Simulation summary

crystal  symmetry  case  functional  remark  result
WMo  Cmmm  neutral vacancy on the Mo sublattice (VMo), Mo-rich limit  DFT-r2SCAN  -  E_f (unrelaxed) 3.43 eV; variation of the total magnetic moment 0.0 μ_B
Ca3Ge2P4  P21/c  C-on-P substitution (CP), 4e (0.04, 0.69, 0.22), under optimal growth conditions for forming this defect  r2SCAN with HSE06 band edges  further charges may be stable  formation energy for EF in the middle of the band gap 2.24 eV
SrAl2S4  Fddd  Eu on Sr's site, site 8a at 0.12 0.12 0.12  r2SCAN with HSE06 band edges  -  ZPL (e⁻ capture at q = +1) 3.66 eV; relaxation energy for electron capture in charge state +1 0.28 eV; average phonon energy for electron capture in charge state +1 36 meV; lower-bound estimate of the Huang–Rhys parameter S for electron trapping in charge state +1 7.8; classical CC-diagram barrier to nonradiative electron trapping by a defect of charge +1 10.02 eV; PL band maximum ħω_max for radiative capture of a CBM electron in charge state +1 3.38 eV
Sr2MgMoO6  I4/m  Mn on Mg's site  r2SCAN with HSE06 band edges  -  spectral width of the emission at T = 300 K (e⁻ capture, initial q = +3) 0.44 eV
Li2ZnSnSe4  Pc  Al-on-Sn substitution (AlSn), growth conditions most conducive to defect formation  r2SCAN with HSE06 band edges  -  formation energy at the VBM for charge state +1 0.72 eV; formation energy at the VBM for charge state 0 0.96 eV; formation energy at the VBM for charge state -1 1.56 eV
α-KHF2(101)  I4/mcm  outermost layer a half layer of K, subsurface F, from the bulk band edges  DFT-HSE06  -  conduction band minimum below the vacuum level -0.64 eV
Mo0.5Mn0.5O2  P42/mnm  chemically disordered alloy  r2SCAN+U  -  ΔHf -1.98 eV atom⁻¹
cubic Y2O3  Ia-3  Ge on Y's site next to a vacancy of O  DFT-HSE06  some electrons of Ge_Y(-3) may be the host's own  binding energy Eb (isolated defects minus complex) for EF at the CBM 1.61 eV